Computed values

NbPOCl$_{8}$ (space group Pnma, orthorhombic) by r²SCAN+rVV10 -> electron effective mass along the a axis 20 m_0, effective mass of electrons along the crystallographic b axis 39 m_0, m$_{e}$*[001] 46 m_0
TlNiSbCl$_{6}$ (space group P312, trigonal) by r²SCAN+U+rVV10 -> Ni spin moment magnitude (with SOC) 1.69 μ_B